{"compound": "BaSrPd2Te2 (barium strontium palladium telluride)", "space_group": "Pc, no. 7", "method": "LDA", "remark": "doubtful: it includes the strain energy of another functional's geometry", "ΔE_mix vs. I41md BaPdTe and I41md SrPdTe [meV atom⁻¹]": 6.040}